4H-SiC (space group P63mc), Nb on C's site, 4H polytype, quasi-cubic (k) C site, charge +1, Nb relaxed off the site, no free-carrier scattering, averaged over directions by PBEsol (partly with r²SCAN force constants) + T-matrix and Boltzmann transport (remark: the same calculation in r2SCAN missed its lab check on dopants that give free carriers; the defect's scattering is probably a little low; from a small supercell, whose images affect the defect strongly) → defect density threshold for 10% suppression of κ$_{ph}$ at T = 300 K 1.2e+18 cm⁻³, defect density threshold for 50% suppression of κ$_{ph}$ at T = 300 K 2.3e+19 cm⁻³
wurtzite GaN (space group P63mc), Be on Ga's site, charge -1, no free-carrier scattering, averaged over directions by r²SCAN + T-matrix and Boltzmann transport (remark: this method missed its lab check on dopants that give free carriers; the defect's scattering is probably a little low) → defect density threshold for 10% suppression of κ$_{ph}$ at T = 300 K 1.5e+19 cm⁻³, defect density threshold for 50% suppression of κ$_{ph}$ at T = 300 K 2.6e+20 cm⁻³
C (space group Fd-3m), Cl on C's site, charge -1, 2 unpaired electrons, no free-carrier scattering by PBEsol (partly with r²SCAN force constants) + T-matrix and Boltzmann transport (remark: the same calculation in r2SCAN missed its lab check on dopants that give free carriers; leaves out scattering by the defect's spin or reorientation; from a small supercell, whose images affect the defect strongly; the force constants are rough) → defect density threshold for 10% suppression of κ$_{ph}$ at T = 300 K 1.2e+18 cm⁻³, defect density threshold for 50% suppression of κ$_{ph}$ at T = 300 K 1.8e+19 cm⁻³
zinc-blende InP (space group F$\bar{4}$3m), As at the In position ($\mathrm{As_{In}}$), q = +2, no scattering by free electrons or holes by HSE06 (partly with r²SCAN force constants) + T-matrix and Boltzmann transport (remark: the same calculation in r2SCAN missed its lab check on dopants that give free carriers; the defect's scattering is probably a little low) → defect density threshold for 10% suppression of κ$_{ph}$ at T = 300 K 6.5e+18 cm⁻³, defect density threshold for 50% suppression of κ$_{ph}$ at T = 300 K 1e+20 cm⁻³
wurtzite AlN (space group P63mc), Ce on Al's site, charge +1, no free-carrier scattering, averaged over directions by PBEsol (partly with r²SCAN force constants) + T-matrix and Boltzmann transport (remark: the same calculation in r2SCAN missed its lab check on dopants that give free carriers; the defect's scattering is probably a little low) → defect density threshold for 10% suppression of κ$_{ph}$ at T = 300 K 1.6e+18 cm⁻³, defect density threshold for 50% suppression of κ$_{ph}$ at T = 300 K 3.7e+19 cm⁻³
zinc-blende GaAs (space group F$\bar{4}$3m), vanadium at the Ga position, neutral charge state, spin magnetic moment 2 μ$_{B}$ by r²SCAN + T-matrix and Boltzmann transport (remark: this method missed its lab check; leaves out scattering by the defect's spin or reorientation) → defect density threshold for 10% suppression of κ$_{ph}$ at T = 300 K 3.9e+19 cm⁻³, defect density threshold for 50% suppression of κ$_{ph}$ at T = 300 K 5.7e+20 cm⁻³